{"formula": "Re3Pt", "sg": "P63/mmc", "xc": "DFT (PBE)", "density [g cm⁻³]": 20.93, "cohesive energy of the solid [eV per atom]": 7.51, "density of states at the Fermi level [per eV per atom]": 0.29}
{"formula": "CsCoO2", "sg": "P21", "xc": "r²SCAN+U", "density [g cm⁻³]": 5.15, "energy relative to competing phases [meV/atom]": 22}
{"formula": "Li5Ni2NbO8", "sg": "P2", "xc": "hybrid DFT (HSE06)", "magnetic moment per atom [μ_B/atom]": 0.00}
{"formula": "K2AlCl4F", "sg": "P4/mmm", "xc": "r²SCAN+rVV10", "formation energy [eV per atom]": -2.44}
{"formula": "KBa4BiP2", "sg": "Cmcm", "xc": "hybrid DFT (HSE06)", "computed Eg^dir [eV]": 0.60}
{"formula": "LiTl2IrF6", "sg": "P-3m1", "xc": "hybrid DFT (HSE06)", "computed Eg^dir [eV]": 3.94}
{"formula": "YAlTeO6", "sg": "P312", "xc": "PBEsol, fully quasi-harmonic", "mean linear thermal expansion coefficient at 300 K (full QHA, PBEsol) [ppm/K]": 5.2}
{"formula": "FeBrF", "sg": "C2/m", "xc": "r²SCAN+rVV10", "formation energy [eV per atom]": -1.47}